- 2H-AlN, V_N–Ca_Al, charge 0, atom: N with 3 Al at 1.83 to 1.84 Å and 1 Ca at 2.20 Å, 2.2 Å from the defect: HSE06 ΔSCF on r2SCAN geometries (remark: such values missed their lab check) ΔEB(N 1s) relative to the perfect crystal -1.03 eV
- SiO2 (amorphous, 4.1 surface OH per nm²), N atom (in C11H24N3Zr; bonded to H, 2 C and Zr; donating an H bond to O) of reacted ZrCp(NMe2)3 (turned into C11H24N3Zr (with H from the slab, on O)), at a coverage of 0.69/nm²: HSE06 ΔSCF on r2SCAN+rVV10 geometries (remark: not checked against measurements; one small patch, and a learned potential made the glass; the surface is metastable, as it has a lower form; other products may be lower) N 1s chemical shift relative to N bonded to 2 C and Zr in gaseous cyclopentadienyltris(dimethylamido)zirconium, averaged over 3 such atoms 2.05 eV